First-principles data

compound, space group, observed, method, remark, net moment [μB/atom]
HgCdSeS, R3m, -, r2SCAN+rVV10, -, 0.00
Ni2Ge3O8, C2/m, -, r2SCAN+U, -, 0.00
quadruple perovskite Mn4Cu3YO12, -, saturation moment per atom = 0.47 μB, r2SCAN+U, -, 0.50
AlIn2AsSe3, Cm, -, r2SCAN+rVV10, -, 0.00
α-molybdenum digermanide, -, -, DFT-r2SCAN, -, 0.00
MnNbB3, Cmcm, -, DFT-r2SCAN, -, 0.00
Zn5Ni4La2, Fmmm, -, DFT-r2SCAN, -, 0.00
AgLi4F5, C2/m, -, DFT-r2SCAN, -, 0.00
rhombohedral Fe17Y2, R-3m, saturation moment per atom = 1.79 μB (Th2Zn17 type), DFT-r2SCAN, -, 2.26
TiNiTeO6, R3, -, r2SCAN+U, the magnetic order is undecided, 0.00
KC6O3NH4, P21/c, -, HSE06+D3, -, 0.00
β-silicon nitride, -, -, DFT-r2SCAN, -, 0.00
LiRb2SbCl6, Fm-3m, -, DFT-r2SCAN, -, 0.00
trivanadium tetrasulfide, C2/m, -, r2SCAN+U, -, 0.00
Cs2LiGaF6, P-3m1, -, DFT-r2SCAN, -, 0.00
AlCo2Sc, Fm-3m, -, DFT-r2SCAN, the magnetic order is undecided, 0.00